| Compound | Space group | System | Method | Remark | Closest vanadium–oxygen distance, charge state +4 [angstrom] | Δr(V) from the lattice site, q = +4 [angstrom] | Closest vanadium–oxygen distance, charge state +2 [angstrom] | Δr(V) from the lattice site, q = +2 [angstrom] |
|---|---|---|---|---|---|---|---|---|
| B-niobia | C2/c, #15 | substitutional vanadium on the Nb site | DFT-r2SCAN | this charge state isn't settled | 1.63 | 0.40 | 1.66 | 0.16 |